{"formula": "Na2AgPd3Al4", "sg": "P-4m2", "xc": "PET-OMAD-S (machine-learned potential)", "remark": "doubtful: it relaxed to a cell whose proportions differ from the given one's by over 8%", "shear modulus (VRH average) [GPa]": 15.77, "polycrystalline Young's modulus (Hill) [GPa]": 44.05, "elastic stiffness coefficient c11 [GPa]": 77.95, "elastic stiffness coefficient c12 [GPa]": 58.82, "elastic stiffness coefficient c13 [GPa]": 76.58, "elastic stiffness coefficient c33 [GPa]": 108.4}